1. Mg2MnNi3 (P63/mmc), neutral Mn-on-Ni antisite, 36-atom cell: r2SCAN density of electronic states g(E) within roughly 0.4 eV on either side of the Fermi level 0.552 states/eV per atom, spin polarization near EF -4.17 %, net spin magnetization integrated over the cell 27.34 μB, largest local spin magnetic moment μ_spin 3.556 μB
2. AlZnBa2(11-20) (R3m), 4.5 Å thick film: r2SCAN surface energy per unit area 0.51 J m⁻²
3. Al2Ni2Co(001) (I4/mmm), 21.5 Å thick film: HISS density of electronic states g(E) within roughly 0.2 eV on either side of the Fermi level 0.284 states/eV per atom
4. Cu4PdY5 (P4/mmm), neutral palladium vacancy, 40 atoms per supercell, pure elements as reference: N12 (remark: doubtful: it includes the strain energy of another functional's geometry) energy of formation 2.26 eV
5. AlNi2Mg(110) (P4/mmm), 8.1 Å thick film: PBEsol E_vac − EF 4.34 eV
6. Zn2SiO4(100) (I-42m), 7.1 Å thick film: PBEsol electron affinity χ 5.15 eV
7. ZrSnSe4 (P2/m), sheet, 2 layers: rev-vdW-DF2 density of electronic states g(E) within roughly 0.2 eV on either side of the Fermi level 0.241 states/eV per atom
8. ZnSc3N(10-10) (R-3c), 5.3 Å thick film: r2SCAN surface energy per unit area 1.80 J m⁻²
9. RuAsO4 (I41md), neutral arsenic vacancy, 24-atom simulation cell: HSEsol (remark: doubtful: the run may have ended in a false, metastable or unconverged electronic or spin state) density of electronic states g(E) within roughly 0.4 eV on either side of the Fermi level 0.191 states/eV per atom
10. OsHfP (P31m), neutral osmium vacancy, 27-atom simulation cell: PBEsol density of electronic states g(E) within roughly 0.4 eV on either side of the Fermi level 0.424 states/eV per atom
11. FeSrB(100) (P4/nmm), 9.2 Å thick film: optB88-vdW E_vac − EF 2.54 eV
12. Re2CoO8 (P-3), neutral rhenium vacancy, 33-atom simulation cell: rev-vdW-DF2 density of electronic states g(E) within roughly 0.4 eV on either side of the Fermi level 0.259 states/eV per atom, spin polarization near EF -61.01 %, net spin magnetization integrated over the cell 9.998 μB, largest local spin magnetic moment μ_spin 2.539 μB